{"compound": "Cs2SnCl3I", "space_group": "I4mm", "method": "DFT (LDA)", "elastic stiffness coefficient c13 [GPa]": 8.26, "elastic stiffness coefficient c33 [GPa]": 35.20, "elastic stiffness coefficient c44 [GPa]": 1.27, "Hill-averaged Poisson ratio": 0.366}
{"compound": "hexagonal NaInO2", "space_group": "P63/mmc, no. 194", "system": "constrained to the NaYO2 lattice", "method": "DFT-PBEsol", "remark": "doubtful: two programs disagree under PBEsol", "birefringence Δn (ne − no)": -0.292}